Calculations on MgSrS2O8 in #148 (+3% biaxial strain in the (0001) plane, other dimensions held) with hybrid DFT (HSE06) (remark: without LO-TO splitting) yield a maximum zone-center phonon frequency (no LO-TO splitting) of 1191 1/cm.

Calculations on Zn2La2AsSbO2 in #99 (+1.6% biaxial strain in the (001) plane) with hybrid DFT (HSE06) (remark: without LO-TO splitting) yield a maximum zone-center phonon frequency (no LO-TO splitting) of 400 1/cm.

With r²SCAN+rVV10, we obtain for SnPS3 in R-3 (-2% uniaxial strain along [11-20]) (remark: without LO-TO splitting) a maximum zone-center phonon frequency (no LO-TO splitting) of 567 1/cm.

Calculations on Ga2CuLiSe2S2 in #5 (+2.4% biaxial strain in the (010) plane) with DFT (r2SCAN) (remark: without LO-TO splitting) yield a maximum zone-center phonon frequency (no LO-TO splitting) of 369 1/cm.

Calculations on Al3PAs2 in #119 (+1.6% biaxial strain in the (110) plane, other dimensions held) with DFT (PBEsol) (remark: without LO-TO splitting) yield a maximum zone-center phonon frequency (no LO-TO splitting) of 410 1/cm.

With DFT (r2SCAN), we obtain for V5Mo2 in I4/mmm (remark: without LO-TO splitting) a maximum zone-center phonon frequency (no LO-TO splitting) of 291 1/cm.

With DFT (r2SCAN), we obtain for PbSn3Mo2 in #42 (remark: without LO-TO splitting) a maximum zone-center phonon frequency (no LO-TO splitting) of 212 1/cm.

With DFT (r2SCAN), we obtain for Ag4NaI5 in #139 (remark: without LO-TO splitting) a maximum zone-center phonon frequency (no LO-TO splitting) of 161 1/cm.

Calculations on AgSbTe in #15 with PET-OMat-S (machine-learned potential) (remark: without LO-TO splitting) yield a maximum zone-center phonon frequency (no LO-TO splitting) of 166 1/cm.

Calculations on Ag2CaCl4 in C2/m with MACE-MPA-0 (machine-learned potential) (remark: without LO-TO splitting) yield a maximum zone-center phonon frequency (no LO-TO splitting) of 225 1/cm.

Calculations on Cd2Zn2Se3Te in #6 with Stillinger-Weber (force field) (remark: without LO-TO splitting) yield a maximum zone-center phonon frequency (no LO-TO splitting) of 309 1/cm.

Calculations on MgCu2GeSSe3 in #8 (at 2 GPa) with DFT (PBEsol) (remark: without LO-TO splitting) yield a maximum zone-center phonon frequency (no LO-TO splitting) of 354 1/cm.

Calculations on Bi3Rh4Nb4Sb in #215 with DFT (r2SCAN) (remark: without LO-TO splitting) yield a maximum zone-center phonon frequency (no LO-TO splitting) of 221 1/cm.

With DFT (PBEsol), we obtain for ScZrSi2Bi2 in #99 (remark: without LO-TO splitting) a maximum zone-center phonon frequency (no LO-TO splitting) of 310 1/cm.

With SevenNet-l3i5 (machine-learned potential), we obtain for Cu2CdSiS2Se2 in Fmm2 (at 0.5 GPa) (remark: without LO-TO splitting) a maximum zone-center phonon frequency (no LO-TO splitting) of 446 1/cm.

With DFT (PBEsol), we obtain for Ru2TaZr in #123 (remark: without LO-TO splitting) a maximum zone-center phonon frequency (no LO-TO splitting) of 207 1/cm.

Calculations on In4AsPBi2 in #82 with DFT (PBEsol) (remark: without LO-TO splitting) yield a maximum zone-center phonon frequency (no LO-TO splitting) of 293 1/cm.

With MACE-MPA-0 (machine-learned potential), we obtain for GaCu4Hf in #216 (remark: without LO-TO splitting) a maximum zone-center phonon frequency (no LO-TO splitting) of 317 1/cm.

Calculations on Sb2S2Se in R-3m (-2.25% biaxial strain in the (0001) plane, other dimensions held) with rVV10 (remark: without LO-TO splitting) yield a maximum zone-center phonon frequency (no LO-TO splitting) of 275 1/cm.

Calculations on Ga2Bi2SrO7 in #155 with MACE-MPA-0 (machine-learned potential) (remark: without LO-TO splitting) yield a maximum zone-center phonon frequency (no LO-TO splitting) of 723 1/cm.

With DFT (r2SCAN), we obtain for Sn7S5Se2 in #166 (remark: without LO-TO splitting) a maximum zone-center phonon frequency (no LO-TO splitting) of 225 1/cm.

With PET-OMAD-S (machine-learned potential), we obtain for Na2CaHfTe4 in P2/m (-0.8% biaxial strain in the (001) plane) (remark: without LO-TO splitting) a maximum zone-center phonon frequency (no LO-TO splitting) of 208 1/cm.

With r²SCAN+D3(BJ), we obtain for dehydroxylated pyrophyllite (Al2Si4O11) (-1.5% uniaxial strain along [010]) (remark: without LO-TO splitting) a maximum zone-center phonon frequency (no LO-TO splitting) of 1147 1/cm.

Calculations on ZnRu2Cr in #225 (at 10 GPa) with DFT (r2SCAN) (remark: without LO-TO splitting) yield a maximum zone-center phonon frequency (no LO-TO splitting) of 262 1/cm.

Calculations on Mg3V2O8 in Cmce (+3.6% uniaxial strain along [001], other dimensions held) with DFT (PBEsol) (remark: without LO-TO splitting) yield a maximum zone-center phonon frequency (no LO-TO splitting) of 899 1/cm.

Calculations on tetragonal YLiO2 in #141 with hybrid DFT (HSE06) (remark: without LO-TO splitting) yield a maximum zone-center phonon frequency (no LO-TO splitting) of 518 1/cm.

Calculations on Rb2PBr5 in #107 with DFT (r2SCAN) (remark: without LO-TO splitting) yield a maximum zone-center phonon frequency (no LO-TO splitting) of 381 1/cm.

Calculations on NiHfAs in #194 with HSE12s (remark: without LO-TO splitting) yield a maximum zone-center phonon frequency (no LO-TO splitting) of 340 1/cm.

With EAM (force field), we obtain for Cu2W in #191 (on the lattice of TiCu2) (remark: without LO-TO splitting) a maximum zone-center phonon frequency (no LO-TO splitting) of 241 1/cm.

With hybrid DFT (HSE06), we obtain for Ti2MoAl5 in Pmmm (remark: without LO-TO splitting) a maximum zone-center phonon frequency (no LO-TO splitting) of 369 1/cm.

With PET-OMAD-S (machine-learned potential), we obtain for Rh2LaSi2N in #139 (+1.5% biaxial strain in the (100) plane) (remark: without LO-TO splitting) a maximum zone-center phonon frequency (no LO-TO splitting) of 934 1/cm.

With DFT (r2SCAN), we obtain for AuAg2MnS4 in #121 (remark: without LO-TO splitting) a maximum zone-center phonon frequency (no LO-TO splitting) of 357 1/cm.